Compound, Symmetry, System, Functional, Remark, Result, expt.
W2MoSi6(001) surface, C2/m, 17.9 Å thick, AM05, -, density of states within about 0.2 eV of the Fermi level 0.355 states/eV per atom, -
TaNbC2(110) surface, P4/mmm, 8.9 Å thick, WC, doubtful, density of states within about 0.2 eV of the Fermi level 0.422 states/eV per atom, -
Nb3Te4(0001) surface, P63/m, 9.0 Å thick, r2SCAN+rVV10, -, density of states within about 0.2 eV of the Fermi level 0.890 states/eV per atom, -
WTeSe, Pm, "two-dimensional (2D) nanosheet, 2 ML", DFT-LDA, doubtful, density of states within about 0.2 eV of the Fermi level 0.152 states/eV per atom, -
Mn(001) surface, Fm-3m, 14.0 Å thick, DFT (PBEsol), doubtful, density of states within about 0.2 eV of the Fermi level 1.582 states/eV per atom, -
HfSi, -, "(100)-oriented slab, ca. 10 Å thick, outermost hafnium exchanged for zirconium", r2SCAN meta-GGA, -, density of states within about 0.2 eV of the Fermi level 0.505 states/eV per atom, -
Li4RhH4, I4/m, "(001) surface, 4.1 Å film", DFT-LDA, -, density of states within about 0.2 eV of the Fermi level 0.234 states/eV per atom, -
LuAuGe(11-20) surface, P63mc, 8.9 Å thick, r2SCAN meta-GGA, doubtful, density of states within about 0.2 eV of the Fermi level 0.197 states/eV per atom, -
Ag3Ge(11-20) surface, P-6m2, 4.3 Å thick, DFT-LDA, doubtful, density of states within about 0.2 eV of the Fermi level 0.318 states/eV per atom, -
ZrTiTe4, P2/m, -, DFT-LDA, -, density of states within about 0.2 eV of the Fermi level 0.398 states/eV per atom, -
PtNiSi2, Pmn21, "(100) surface, 3.5 Å film", DFT-LDA, doubtful, density of states within about 0.2 eV of the Fermi level 0.751 states/eV per atom, -
HfNb2(11-20) surface, P-3m1, 9.4 Å thick, DFT (PBE), -, density of states within about 0.2 eV of the Fermi level 1.396 states/eV per atom, -
Nb2CN(10-10) surface, R-3m, 5.4 Å thick, DFT (PBEsol), -, density of states within about 0.2 eV of the Fermi level 0.464 states/eV per atom, -
Th2Cu(101) surface, I4/mcm, 11.1 Å thick, r2SCAN meta-GGA, -, density of states within about 0.2 eV of the Fermi level 1.137 states/eV per atom, -
B2 VMn, -, -, DFT (PBE), -, density of states within about 0.2 eV of the Fermi level 0.340 states/eV per atom; mean Fermi velocity 5.282 10⁵ m/s, -
ZrTi3N4(010) surface, C2/m, 4.6 Å thick, DFT-LDA, -, density of states within about 0.2 eV of the Fermi level 0.547 states/eV per atom, -
Ni, Fm-3m, -, AM05, -, density of states within about 0.2 eV of the Fermi level 1.673 states/eV per atom; mean Fermi velocity 2.851 10⁵ m/s; spin polarisation near the Fermi level -80.17 %; largest spin moment on one atom 0.656 μB, "ordered moment 0.6 μB (fcc, for Ni, 0 K, neutron diffraction)"
Ta4N5(001) surface, I4/m, 4.3 Å thick, DFT (PBEsol), doubtful, density of states within about 0.2 eV of the Fermi level 0.145 states/eV per atom, -
CoNiSi4(11-20) surface, R-3m, 5.7 Å thick, vdW-DF-C09, -, density of states within about 0.2 eV of the Fermi level 0.572 states/eV per atom, -
beta-LiAl, Fd-3m, "(110) surface, 15.7 Å film", DFT (PBE), doubtful, density of states within about 0.2 eV of the Fermi level 0.196 states/eV per atom, -
layered perovskite Sr2VO4(001) surface, -, 6.4 Å thick, DFT (PBEsol), -, density of states within about 0.2 eV of the Fermi level 0.410 states/eV per atom; spin polarisation near the Fermi level 83.98 %; largest spin moment on one atom 0.687 μB, -
beta-AlPt, -, -, DFT (PBEsol), -, density of states within about 0.2 eV of the Fermi level 0.335 states/eV per atom, -
φ-AgIn2(101) surface, I4/mcm, 4.4 Å thick, PW91, doubtful, density of states within about 0.2 eV of the Fermi level 0.563 states/eV per atom, -
Re2RuPtSi2(100) surface, Pmn21, 7.9 Å thick, DFT (PBEsol), -, density of states within about 0.2 eV of the Fermi level 0.712 states/eV per atom, -